First-principles data

With PET-OMAD-S (machine-learned potential), we obtain for ordered Si0.5Ge0.5 [Fmmm] a lowest optical-branch frequency at the BZ center (negative for an imaginary mode) of 108.3 cm-1. With SevenNet-l3i5 (machine-learned potential), we obtain for HfW2C2 [Immm] a lowest optical-branch frequency at the BZ center (negative for an imaginary mode) of 87.07 cm-1. With PBEsol, we obtain for Li2NbSbO6 [R-3] a lowest optical-branch frequency at the BZ center (negative for an imaginary mode) of 123.3 cm-1, a mean electronic dielectric constant ε∞ of 5.007, a n∞ (orientational average) of 2.238 and a ne − no of 0.053. Calculations on FrRb2Ag3As2 [R-3m] (on the lattice of FrRb2Ag3Sb2) with PET-MAD-S 1.6 (machine-learned potential) yield a lowest optical-branch frequency at the BZ center (negative for an imaginary mode) of 24.91 cm-1. With PBEsol, we obtain for Ga3AlPAs3 [Pmm2] a lowest optical-branch frequency at the BZ center (negative for an imaginary mode) of 66.99 cm-1. With PBEsol, we obtain for RbAuS [Cmcm] a lowest optical-branch frequency at the BZ center (negative for an imaginary mode) of 31.01 cm-1. Calculations on In3GaP2Sb2 [Cm] with PET-OMAD-S (machine-learned potential) yield a lowest optical-branch frequency at the BZ center (negative for an imaginary mode) of 33.26 cm-1. With PBEsol, we obtain for PbZnO2 [Pnma] (at 8 GPa) a lowest optical-branch frequency at the BZ center (negative for an imaginary mode) of 39.99 cm-1, a mean electronic dielectric constant ε∞ of 7.774 and a n∞ (orientational average) of 2.788. With optB88-vdW, we obtain for MgZnPb2Br8 [C2/m] a lowest optical-branch frequency at the BZ center (negative for an imaginary mode) of 28.16 cm-1. Calculations on I2Br [C2] with LDA (remark: doubtful: it relaxed to a cell whose proportions differ from the given one's by over 8%) yield a lowest optical-branch frequency at the BZ center (negative for an imaginary mode) of 27.64 cm-1. With PBEsol, we obtain for CaAuAgGe2 [I-4m2] a lowest optical-branch frequency at the BZ center (negative for an imaginary mode) of 43.43 cm-1. Calculations on Sr2OBrI [C2/m] with r2SCAN yield a lowest optical-branch frequency at the BZ center (negative for an imaginary mode) of 35.95 cm-1, a mean electronic dielectric constant ε∞ of 3.077 and a n∞ (orientational average) of 1.754. Calculations on SrGeS2 [Pm] with PBEsol yield a lowest optical-branch frequency at the BZ center (negative for an imaginary mode) of 89.14 cm-1. Calculations on ordered Hg0.75Zn0.25Se [R3m] (biaxially strained by +2% in the (11-20) plane) with SG4 yield a lowest optical-branch frequency at the BZ center (negative for an imaginary mode) of 20.58 cm-1. With r2SCAN, we obtain for RbTcF6 [Fm-3m] (+3% (110) biaxial strain, out-of-plane dimension fixed) a lowest optical-branch frequency at the BZ center (negative for an imaginary mode) of 29.17 cm-1. Calculations on Sn7C [P-43m] with GFN1-xTB (tight binding) yield a lowest optical-branch frequency at the BZ center (negative for an imaginary mode) of -66.65 cm-1. Calculations on Ni2In3 [P-3m1] (+1.6% uniaxial strain along [11-20]) with MACE-MPA-0 (machine-learned potential) yield a lowest optical-branch frequency at the BZ center (negative for an imaginary mode) of 91.37 cm-1. With LDA, we obtain for TiSn2Se6 [P-31m] (remark: doubtful: it relaxed to a cell whose proportions differ from the given one's by over 8%) a lowest optical-branch frequency at the BZ center (negative for an imaginary mode) of 31.78 cm-1. With r2SCAN, we obtain for Cs2NaCdF6 [Fm-3m] (biaxially strained by +3.6% in the (001) plane) a lowest optical-branch frequency at the BZ center (negative for an imaginary mode) of 63.12 cm-1. Calculations on rock-salt InP [Fm-3m] (+0.5% biaxial strain in the (110) plane) with PBEsol yield a lowest optical-branch frequency at the BZ center (negative for an imaginary mode) of 162.0 cm-1. With r2SCAN, we obtain for hafnium orthosilicate [Pnc2] (at the lattice parameters of SiGeO4) (remark: doubtful: two programs disagree under PBEsol) a lowest optical-branch frequency at the BZ center (negative for an imaginary mode) of -76.65 cm-1. Calculations on Au3VTe4 [P-43m] (at the lattice parameters of Ag3VTe4) with PET-MAD-S 1.6 (machine-learned potential) yield a lowest optical-branch frequency at the BZ center (negative for an imaginary mode) of 38.84 cm-1. With PET-OMAD-S (machine-learned potential), we obtain for AuSn2Sb [R-3m] (biaxially strained by +2% in the (0001) plane) a lowest optical-branch frequency at the BZ center (negative for an imaginary mode) of 65.41 cm-1. Calculations on Ta2Co3Cu [R-3m] with EAM (force field) yield a lowest optical-branch frequency at the BZ center (negative for an imaginary mode) of 62.48 cm-1.